{"formula": "Si3N4 (amorphous, 4.3 NH2 + 4.3 NH per nm²)", "case": "C atom (in CH3; bonded to 3 H, and to Si of the surface) of reacted InMe3 (split into C2H6In (on N) and CH3 (on Si)), adsorption density 0.86 nm⁻²", "xc": "r2SCAN+rVV10", "remark": "one small patch, and a learned potential made the glass; the surface is metastable, as it has a lower form; other products may be lower", "bond length C-H [Å]": 1.09, "bond length C-Si (to the surface) [Å]": 1.87, "height above the adsorbate-free surface's top heavy atom [Å]": 0.3}
{"formula": "hafnon (HfSiO4)", "case": "hafnium monovacancy, spin state with total moment 0 μB for defect charge -2 and 1 μB for defect charge -3", "xc": "r2SCAN + one-dimensional multiphonon theory with HSE06 coupling", "remark": "a lower electronic state was found; one charge is never the lowest (negative U); less sure for a partly filled level; the carrier changes its orbital on the way; one vibration describes it poorly; from an extrapolated curve; near or past the s-wave limit, so it only shows fast capture; such values missed their lab check badly, and real capture can be far faster", "direct multiphonon capture cross-section at 300 K (hole capture at charge -3) [cm²]": 2.7e-13}